compound; symmetry; system; experiment; theory; result
Mn3GaN; Pm-3m; ferromagnetic order; Mn3GaN (cubic, Pm-3m): ordered moment 2.34 μB (for Mn, 4.2 K); r²SCAN; "electronic DOS in a window of about ±0.4 eV centered on the Fermi energy 0.830 states/eV per atom; degree of spin polarisation around EF -23.14 %; maximum atom-resolved spin moment 2.674 μB"
GeBi2Te4; -; nanosheet; -; HSE; IP 5.4 eV